DFT results

Formula, Space group, Functional, Density [g/cm^3], E_hull (compound itself excluded from the hull) [meV atom⁻¹], Atomization energy per atom [eV atom⁻¹], Density of states at the Fermi energy [per eV per atom]
BaBePb3, Pm-3m, DFT (r2SCAN), 8.60, 331, 2.93, 0.49